[transition-state theory on r2SCAN+rVV10] amorphous HfO2 with 6.7 OH/nm², MoCl5 adsorbed on a full inhibitor layer of ethanol (bound by EtOH + OH* → C2H5O* + H2O; 5.9 per nm²), 1.19 nm² periodic slab, gas held at 10 Pa (remark: not checked against measurements; one patch of a glass that a learned potential made; with estimated vibrations): log₁₀ of the equilibrium fractional surface coverage of the undissociated molecule at 400 °C, reactions excluded = -8.4
[HSE06 on r2SCAN geometries] amorphous ternary oxide containing gallium and zinc in a mole ratio of 1 to 1, O atom (neighbours Zn at 1.96 Å (which has 3 O), Zn at 2.03 Å (4 O), Zn at 2.05 Å (4 O), Zn at 2.22 Å (4 O); 4.25 Å from the defect) at an O vacancy holding one H (charge 0; as H on metal; the missing O was bonded to 1 Ga and 3 Zn; nearest metals Ga at 1.9 Å, Zn at 2.4 Å, Zn at 2.6 Å, Ga at 2.8 Å and Zn at 2.9 Å) (remark: not checked against measurements; a learned potential made the glass; this form is never the stable one in HSE06): one-third of the trace of the ¹⁷O hyperfine tensor = -40.9 MHz, principal ¹⁷O HFCC (smallest in magnitude) = -23.9 MHz, intermediate-magnitude principal value of the ¹⁷O hyperfine tensor = -24.1 MHz, ¹⁷O HFC tensor principal value of greatest magnitude = -74.6 MHz
[DD-r2SCAN] zinc(II) oxide, Li substitutional on Zn (Li_Zn), spin state with total moment 1 μB for defect charge 0 and 0 μB for defect charge -1 (remark: this level is far from its measurements): transition level ε(0/1-) measured from the VBM = 0.65 eV, transition level ε(0/1-) measured down from the CBM = 2.70 eV; vs measured: ZnO (P63mc): defect level above the valence band 800 meV (for Li, deep acceptor, Zn site), defect level above the valence band 300 meV (for Li, shallow acceptor, approximate)
[transition-state theory on HSE06-D3(BJ)//r2SCAN+rVV10] amorphous SiO2 with 4.1 OH per nm², RuO4 adsorbed on a full inhibitor layer of trimethoxy(phenyl)silane (bound by SiPh(OMe)3 + H* → SiC8H11O2* + CH4O; 2.1 per nm²), less one molecule per cell,, 1.45 nm² cell (remark: not checked against measurements; one patch of a glass that a learned potential made; the reference layer relaxed to a lower form; the slab has a lower form; with estimated vibrations): Arrhenius activation energy Ea,des for desorption of the intact molecule, T = 250 °C = 0.56 eV, log10 of the first-order rate constant for molecular desorption in s⁻¹ at 150 °C = 8.7, log10 of the first-order rate constant for molecular desorption in s⁻¹ at 250 °C = 10.0, log10 of the first-order rate constant for molecular desorption in s⁻¹ at 350 °C = 10.9
[harmonic transition-state theory on r2SCAN+rVV10//rev-vdW-DF2] CH3NC(CH2)NCH3* + O* → CH3NC(CH2)NCH2* + OH* on Ru(10-11) (remark: the same calculation in rev-vdW-DF2 missed its lab check on barriers): log10 of the forward rate constant in s⁻¹ at 200 °C, per site at unit coverages = -1.2, log10 of the forward rate constant in s⁻¹ at 300 °C, per site at unit coverages = 1.2, log10 of the forward rate constant in s⁻¹ at 400 °C, per site at unit coverages = 2.9, log10 of the reverse rate constant in s⁻¹ at 300 °C, per site at unit coverages = 3.9
[r2SCAN] amorphous In-Ga-Zn oxide (In:Ga:Zn = 1:1:4), O atom (bonded to 1 In, 1 Ga and 1 Zn; 3.09 Å from the defect) at an O vacancy (charge 0; the missing O was bonded to 1 In, 1 Ga and 1 Zn; nearest metals In at 1.1 Å, Zn at 1.8 Å, Ga at 2.9 Å, Zn at 3.1 Å and Zn at 3.3 Å) (remark: such values missed their lab check; a learned potential made the glass): electric quadrupole coupling constant C_Q of the O-17 nucleus = 4.34 MHz, asymmetry parameter η of the electric field gradient tensor = 0.55
[HSE06 on r2SCAN geometries] amorphous In-Ga-Zn-O (In:Ga:Zn = 2:1:1), O atom (bonded to 1 In, 1 Ga and 1 Zn; to 2 In and 1 Zn without the defect; 2.56 Å from the defect) at an O vacancy holding one H (charge -1; as H on metal; the missing O was bonded to 3 In and 1 Zn; nearest metals Zn at 1.9 Å, In at 2.2 Å, In at 2.2 Å, In at 2.8 Å and Zn at 3.5 Å) (remark: such values missed their lab check; a learned potential made the glass; it may ionize in a larger cell; metals trap two of the electrons, and in HSE06 such forms are almost never as stable as charge +1; the sign means little, as η is near 1): electric quadrupole coupling constant C_Q of the O-17 nucleus = 2.26 MHz
[rev-vdW-DF2//r2SCAN+rVV10] clean (110) surface of tungsten, dichlorobis(cyclopentadienyl)hafnium adsorbed on a full inhibitor layer of acetylacetone (enol) (bound by Hacac → C5H7O2* + ½ H2; 2.7 per nm²), less one molecule per cell,, surface cell area 1.48 nm² (remark: not checked against measurements): energy change on adsorption of the intact molecule (negative if bound) = -1.70 eV
[PBEsol (partly with r2SCAN force constants) + T-matrix and Boltzmann transport] β-gallia [C2/m], interstitial Fe atom (Fe_i), 1 × 10^20 defects per cm^3, each with charge +1 and 3 unpaired electrons, no scattering by free carriers, mean over crystal directions (remark: the same calculation in r2SCAN missed its lab check on dopants that give free carriers; the defect's scattering is probably a little low; leaves out scattering by the defect's spin or reorientation; rough, as an atom is too loosely held to be harmonic): lattice thermal conductivity κL at 300 K for a boundary mean free path of 20 nm = 4.92 W/mK, lattice thermal conductivity κL at 300 K for a boundary mean free path of 100 nm = 7.45 W/mK, lattice thermal conductivity κL at 300 K for a boundary mean free path of 1000 nm = 10.6 W/mK
[transition-state theory on rev-vdW-DF2//r2SCAN+rVV10 (no better than guessing on published processes)] adsorbate-free Mo(110) against non-crystalline Si3N4 with 4.3 NH2 and 4.3 NH per square nanometre, initial uptake of MoCl5 after the inhibitor benzenethiol (100 Pa; a full layer wherever it stays), gas-phase precursor at a pressure of 10 Pa (remark: this method missed its lab check on sticking probabilities; first steps on ideal surfaces, not a film's selectivity; one patch of a glass that a learned potential made; the slab has a lower form; this approach missed its lab check on selectivity; uptake on Mo(110) may be too high; uptake on Si3N4 may be too high): log10 of the uptake rate ratio of Mo(110) to Si3N4 at 250 °C = 0.0, log10 of the uptake rate ratio of Mo(110) to Si3N4 at 400 °C = 0.5
[HSE06 ΔSCF] Al0.25Ga0.75N with Si3N4 films on its polar faces, Si atom (bonded to 4 N at 1.65 to 1.77 Å; 3.1 Å from the defect's centre; 2.8 Å into the amorphous Si3N4 from the interface at the metal face (0001) of Al0.25Ga0.75N) at interstitial H (charge +1; 1.5 Å into the amorphous Si3N4 from the interface at the metal face (0001) of Al0.25Ga0.75N) in a stack (remark: atoms' shifts narrowly missed their lab check; one small model of the interface; the frozen core made Si's shifts 12% too large in test molecules): Si 2p CLS vs. mean BE inside defect-free a-Si3N4 = -0.35 eV
[HSE06] monoclinic zirconium oxide [P2_1/c], Hg substitutional on Zr (Hg_Zr), μ_tot(q = 0) = 0 μB, μ_tot(q = -1) = 1 μB, q = -1 in a metastable atomic configuration (remark: one charge is never the lowest (negative U)): transition level ε(0/1-) measured from the VBM = 4.03 eV, transition level ε(0/1-) measured down from the CBM = 1.26 eV